1. H abstraction from N2H4* by Me-amd* yielding NH2NH* and HMe-amd* on the (111) surface of rhodium, HMe-amd: N,N'-dimethylacetamidine, Me-amd: N,N'-dimethylacetamidinate: RPBE//rev-vdW-DF2 ETS − EIS, with the reactants adsorbed separately as the initial state 0.97 eV
2. a-SiBCN containing 8 at.% H (Si₂₈B₂₄N₅₄C₈H₁₀ cell), reaction B-N + NH3 → B-NH2 + H-N of one molecule with one B-N bond, one representative 1.58 Å bond forming angles of 103°, 106° and 136° at N, with 3 N ligands on the attacked B and 3 B and 1 Si on the leaving N: transition-state theory on r2SCAN+rVV10 (remark: not checked against measurements; the glass is a bond-switching model; other bonds change too; includes the molecule's move from another atom, where it may react more easily; no tunnelling or back reaction) base-10 logarithm of the ZPE-inclusive rate prefactor in s⁻¹ at 25 °C 14.3, base-10 logarithm of the ZPE-inclusive rate prefactor in s⁻¹ at 400 °C 13.5, base-10 logarithm of the ZPE-inclusive rate prefactor in s⁻¹ at 900 °C 13.3
3. the gas-phase reaction [In(NHMe)3]2 → 2 In(NHMe)3: ωB97M-V//PBE0-D3(BJ) (remark: not checked against measurements) 298 K dissociation enthalpy 200.8 kJ mol⁻¹, Gibbs free energy of reaction at 298 K and 1 bar 137 kJ mol⁻¹, Gibbs free energy of reaction at 500 K and 1 bar 94 kJ mol⁻¹, Gibbs free energy of reaction at 700 K and 1 bar 51 kJ mol⁻¹
4. Si(100)-(2×1), with one H on each dimer atom, C atom (in C3H9HfO3; bonded to 3 H and O; one of 3 alike) of the adsorbed product of the step Si-H* + Hf(OMe)4 → Si-Hf(OMe)3* + MeOH, coverage 0.85 per nm²: r2SCAN on r2SCAN+rVV10 geometries (remark: the product may have lower forms) Q_Bader of C (ground state) 0.53 e, q_Bader(C) with the core hole (hole charge included) -0.52 e, adsorbate's uptake of Bader electrons in response to core ionisation (overstates the charge transfer) 0.16, difference between the highest and lowest initial-state C 1s shifts of like atoms 0.10 eV
5. crystalline TiO₂ (P42/mnm), etch reaction TiO2(s) + 4 CH3OH(g) → Ti(OCH3)4(g) + 2 H2O(g): RPBE//r2SCAN+rVV10 (remark: only r2SCAN+rVV10 has a lab check's verdict) total reaction energy per atom removed -0.09 eV
6. Si(110) with all other surface sites terminated by H, reaction F* + H* → HF(g) (recombinative desorption) at two bonded surface atoms (Si-F and Ge-H), 1.25 nm² supercell: r2SCAN+rVV10 (remark: its k-points omit Γ, so the gap may be too wide) position of the slab's highest filled level on the vacuum scale prior to the reaction step -5.44 eV, energy of the slab's lowest unoccupied state relative to the vacuum level before reaction -3.36 eV, top of the slab's occupied states referenced to vacuum after the step once any gaseous product has left -5.25 eV
7. wet-etch step in which aqueous HF₂⁻ and NH₄⁺ together break the Ge-Si bond of the SiGe model Ge(SiH₃)(OH)₂-SiH₃, 3 extra explicit H2O, [preassociated etchant] = 1 M, associative mechanism: LC-ωPBE-D3(BJ)/SMD//B3LYP-D4 (remark: this method missed its lab check; the change with temperature is unreliable; ωB97M-V's barriers for Ge and SiGe are far above those from measured etch rates) decadic logarithm of the Eyring–Polanyi rate per bond in s⁻¹ at 80 °C with the pre-formed etchant complex at 1 mol dm⁻³ -10.6
8. the reaction MoO(C2H5)F3* → MoOF3* + C2H5* on Mo(110): rev-vdW-DF2 (remark: this method puts whole depositions too far uphill) reaction energy with each species adsorbed separately -0.64 eV
9. gaseous CF3C≡CH, name: 3,3,3-trifluoropropyne: PBE0-D3(BJ)//ωB97X-D3(BJ) (remark: not checked against measurements; the ion is at best metastable) VDE (anion) 1.48 eV
10. glassy Ga₂O₃, Ga atom (neighbours O at 1.82, 1.85, 1.88 and 1.88 Å; nearest metal Ga at 2.90 Å; 3.18 Å from the defect) at an O vacancy holding one H (charge 0; as H on metal; the missing O was bonded to 3 Ga; nearest metals Ga at 1.8 Å, Ga at 1.8 Å, Ga at 2.5 Å, Ga at 3.1 Å and Ga at 3.4 Å): DFT (r2SCAN) (remark: a learned potential made the glass; this form is never the stable one in HSE06) integrated s spin density within the atom's PAW sphere 0.005 electrons, p contribution to the atom's net spin in its projector augmented-wave (PAW) sphere 0.005 electrons, d component of the site-projected spin magnetisation (PAW sphere) 0.001 electrons
11. BaPt (No. 194), structure optimized with r2SCAN: LAK + Boltzmann transport with a constant mean free path (remark: not checked against measurements) transverse orbital magnetoresistance Δρ/ρ at Bλ = 100 T nm (averaged over three axes) 3.3 %, transverse orbital magnetoresistance Δρ/ρ at Bλ = 1000 T nm (averaged over three axes) 82 %, longitudinal orbital MR (three-axis average, field × mean free path = 100 T nm) 1.4 %, longitudinal orbital MR (three-axis average, field × mean free path = 1000 T nm) 24 %
12. few-layer WS₂ (5 layers, AbA BaB AcA CbC BcB stacking order), stacking listed bottom to top, anions in uppercase: optB86b-vdW (remark: not checked against measurements) vertical distance between the adjacent surface atomic planes of layers 1 and 2, counted from the bottom 3.076 Å, vertical distance between the adjacent surface atomic planes of layers 2 and 3, counted from the bottom 3.066 Å, vertical distance between the adjacent surface atomic planes of layers 3 and 4, counted from the bottom 3.065 Å, vertical distance between the adjacent surface atomic planes of layers 4 and 5, counted from the bottom 3.075 Å
13. non-crystalline SiO₂ with 1 mol of OH per 6 mol of Si (simulation cell Si₃₆O₇₅H₆), reaction Si-O + HF → Si-F + H-O of one molecule with one Si-O bond, single 1.64 Å bond picked for low TS energy, attacked Si 4-fold coordinated by O, leaving O 2-fold coordinated by Si, bond angle at that O 120°: transition-state theory on r2SCAN+rVV10 (remark: not checked against measurements; the glass is a bond-switching model; may be several orders of magnitude too high; no tunnelling or back reaction) intrinsic rate constant at 25 °C with the molecule in place at the bond (log10 of the value in s⁻¹) -3.9
14. HNMe2 adsorbed on amorphous SiO2 with 4.1 OH per nm², coverage 0.69 per nm², reacted: C2H8N (with H from the surface, unbound): r2SCAN+rVV10 (remark: this method missed its lab check; one small patch, and a learned potential made the glass; the surface is metastable, as it has a lower form; other products may be lower) E_ads for reactive adsorption from the gas phase (negative if exothermic) -1.06 eV
15. germanium-I, Cu_Ge center, q = -3: hybrid DFT (HSE06) (remark: from a small supercell, whose images affect the defect strongly) onsite force constant Φii of the copper atom along any direction 9.3 eV/Å²
16. a-Al₂O₃ (7.2 OH/nm²), reaction CHO2* + H2 → HCOOH + H* at a full inhibitor layer of HCOOH (bound by HCOOH + OH* → CHO2* + H2O; 4.5 per nm²), 1.11 nm² supercell: optB88-vdW//r2SCAN+rVV10 (remark: r2SCAN+rVV10 missed its lab check on layers' densities and losses; one patch of a glass that a learned potential made; the slab has a lower form) ΔE‡ (from the adsorbed state) 1.54 eV, transition-state energy relative to the separated reactants 1.43 eV, ΔE, separated reactants → adsorbed products 1.21 eV, reaction energy between isolated reactants and isolated products 2.25 eV, gaseous product desorption energy 1.05 eV